1. ZrTi$_2$TaGe$_2$ (P4mm), neutral V$_\text{Ti}$ center, calculated in a cell of 24 atoms: PBEsol average DOS within approximately ±0.4 eV of the Fermi level 0.760 states/eV per atom
2. Zr$_3$Te$_2$Se (R32): r2SCAN Debye temperature Θ$_D$ from the average sound velocity 342.6 K
3. InGaSe3 (Cmc21): N12 (remark: doubtful: it includes the strain energy of another functional's geometry) ΔE$_f$ -0.50 eV/atom
4. Pd20Te7 (R-3), Sn substituting for Pd (site 1 of 4), 1 in 20: rev-vdW-DF2 average DOS within approximately ±0.4 eV of the Fermi level 0.495 states/eV per atom
5. FrNbF$_6$(11$\bar{2}$0) surface (R$\bar{3}$), film thickness 8.1 Å: HSE06 electron affinity (EA) 3.51 eV
6. IrPt$_2$S$_6$ (C2/m), neutral V$_\text{Pt}$ center, calculated in a cell of 27 atoms: r²SCAN+D3(BJ) mean outward relaxation of the nearest neighbours around the defect -0.353 angstrom, maximum host-atom displacement 2.046 angstrom
7. Sr2Pd6Sn (C2/m): HSE06 average DOS within approximately ±0.4 eV of the Fermi level 0.252 states/eV per atom
8. K2MgCl2I2 (I4/mmm): r2SCAN a-axis lattice constant 5.028 angstrom, unit cell dimension c 17.77 angstrom
9. LuCo3B2 (P6/mmm): HSE06 average DOS within approximately ±0.4 eV of the Fermi level 0.312 states/eV per atom
10. MgZn$_2$SeTe$_2$ (P3m1): PBEsol calculated largest E$_g$ near the Fermi energy 0.513 eV, calculated E$_{LUMO}$ − E$_{HOMO}$ 0.513 eV
11. RbAgSiF6 (P312), neutral H interstitial, 27-atom cell, from the pure elements: HSE06 (remark: doubtful: it includes the strain energy of another functional's geometry) formation energy E$_f$ 1.30 eV
12. Ta2VRu5 (Pbam): PET-OMat-S (machine-learned potential) bulk modulus 255 GPa